First-principles data

MACE-MPA-0 (machine-learned potential) predicts that BaFePdP2 (space group F222) has a bulk modulus B0 of 71 GPa.
PBEsol gives CuFeSb (space group P4/nmm) a bulk modulus B0 of 115 GPa.